1. orthorhombic Zn2Cd3SSe4 (Imm2, No. 44): DFT (PBEsol) hole eff. mass (directional harmonic avg.) 0.198 m₀, VRH shear modulus G 20.10 GPa, modulus of elasticity (Hill average) 54.13 GPa, Poisson's ratio from the Hill-averaged bulk and shear moduli 0.346, longitudinal sound speed in the polycrystalline material 3.979 km s⁻¹
2. SbB3N4 (Cm): HLE17 (remark: doubtful: the gap is so narrow that the bands may be inverted) hole eff. mass (directional harmonic avg.) 1.491 m₀
3. monoclinic C16H10CdN4S4 (C2, No. 5): r²SCAN+D3(BJ) (remark: doubtful) hole eff. mass (directional harmonic avg.) 3.938 m₀
4. orthorhombic PbSnS2 (Amm2, No. 38), +1% (001) biaxial strain, out-of-plane dimension fixed: MS0 hole eff. mass (directional harmonic avg.) 0.213 m₀
5. orthorhombic BaSr3SeTe3 (Amm2, No. 38), biaxial ε_∥ = +2%, (010) plane: mTASK hole eff. mass (directional harmonic avg.) 0.567 m₀
6. rhombohedral LuGaB2O6 (R-3, No. 148), biaxial ε_∥ = -1.5%, (0001) plane: DFT (PBEsol) hole eff. mass (directional harmonic avg.) 1.699 m₀, elastic strain energy 5.557 meV/atom, half-trace of the in-plane stress tensor (compression negative) -5.772 GPa
7. orthorhombic BeSiN2, biaxial ε_∥ = -1.5%, (001) plane: DFT (PBEsol) hole eff. mass (directional harmonic avg.) 0.936 m₀, elastic strain energy 7.232 meV/atom, half-trace of the in-plane stress tensor (compression negative) -9.308 GPa
8. triclinic Ti2PdS6 (P-1, No. 2): rev-vdW-DF2 (remark: doubtful: the gap is so narrow that the bands may be inverted) hole eff. mass (directional harmonic avg.) 0.959 m₀
9. Pb2Sn2HgS5 (Cm): DFT (PBEsol) (remark: doubtful) hole eff. mass (directional harmonic avg.) 0.233 m₀
10. CoPSe (P21/c): DFT (r2SCAN) (remark: doubtful: the gap is so narrow that the bands may be inverted) hole eff. mass (directional harmonic avg.) 0.349 m₀
11. orthorhombic B2NP (Pmn21, No. 31): DFT (r2SCAN) hole eff. mass (directional harmonic avg.) 0.352 m₀, VRH shear modulus G 211.8 GPa, modulus of elasticity (Hill average) 485.6 GPa, Poisson's ratio from the Hill-averaged bulk and shear moduli 0.146, Vickers hardness predicted by an empirical model 31.98 GPa
12. CIn4Cl6O (R3m): optB86b-vdW (remark: doubtful) hole eff. mass (directional harmonic avg.) 0.983 m₀